crystal & symmetry & theory & result \\
\hline
Cr$_{2}$ScYO$_{8}$ & F222 & r2SCAN+U & mean phonon frequency 376 cm-1; Debye temperature of the mean phonon frequency 721 K; widest phonon gap 286 cm-1; zero point energy 69.9 meV/atom; isochoric specific heat at 298 K 0.615 J/(g K) \\
Zn$_{2}$V$_{3}$N & P4$_{1}$32 & DFT-r2SCAN & mean phonon frequency (V) 261 cm-1; mean phonon frequency (Zn) 200 cm-1; mean phonon frequency (N) 555 cm-1 \\
Cd$_{2}$OSe & Pnma & DFT-r2SCAN & mean phonon frequency (Cd) 103 cm-1; mean phonon frequency (O) 373 cm-1; mean phonon frequency (Se) 125 cm-1 \\
InTe$_{2}$Se & P2$_{1}$/m & r2SCAN+rVV10 & mean phonon frequency (In) 102 cm-1; mean phonon frequency (Te) 90 cm-1; mean phonon frequency (Se) 135 cm-1 \\
BiLa$_{3}$S$_{6}$ & R-3 & r2SCAN+rVV10 & mean phonon frequency (La) 109 cm-1; mean phonon frequency (Bi) 83 cm-1; mean phonon frequency (S) 204 cm-1 \\
2H-silver indium oxide & - & DFT-r2SCAN & mean phonon frequency (Ag) 105 cm-1; mean phonon frequency (In) 174 cm-1; mean phonon frequency (O) 435 cm-1 \\
CrCuAgF$_{6}$ & C2/c & r2SCAN+U & mean phonon frequency (Ag) 85 cm-1; mean phonon frequency (Cu) 201 cm-1; mean phonon frequency (Cr) 332 cm-1; mean phonon frequency (F) 297 cm-1 \\
wurtzite gallium phosphide & - & DFT-r2SCAN & mean phonon frequency (Ga) 181 cm-1; mean phonon frequency (P) 321 cm-1 \\
MnPt3Se8 & R-3m & r2SCAN+rVV10 & mean phonon frequency 164 cm-1; Debye temperature of the mean phonon frequency 315 K; widest phonon gap 22 cm-1; zero point energy 30.6 meV/atom; isochoric specific heat at 298 K 0.222 J/(g K) \\
NbBaSbO$_{6}$ & P-31c & DFT-r2SCAN & mean phonon frequency (Ba) 86 cm-1; mean phonon frequency (Nb) 240 cm-1; mean phonon frequency (Sb) 229 cm-1; mean phonon frequency (O) 438 cm-1 \\
K2MnSe2 & Ibam & r2SCAN+rVV10 & mean phonon frequency (K) 112 cm-1; mean phonon frequency (Mn) 170 cm-1; mean phonon frequency (Se) 118 cm-1 \\
Sr$_{3}$As$_{4}$ & Fdd2 & r2SCAN+rVV10 & mean phonon frequency (Sr) 113 cm-1; mean phonon frequency (As) 137 cm-1 \\